Calculated properties

We ran r²SCAN on interstitial gallium in TaHf2C3 (space group No. 62) and found that its change of the cell's net moment with one Ga atom added is 0.00 μB.

When interstitial gallium in Ni7Fe (space group No. 225) is calculated with r²SCAN, the change of the cell's net moment with one Ga atom added is -1.38 μB.

When interstitial Ga in Ni7Pt3 (space group Pmm2) is calculated with r²SCAN, the change of the cell's net moment with one Ga atom added is -0.57 μB.

We ran r²SCAN on interstitial gallium in InFe7N2 (space group No. 225) and found that its change of the cell's net moment with one Ga atom added is -0.73 μB.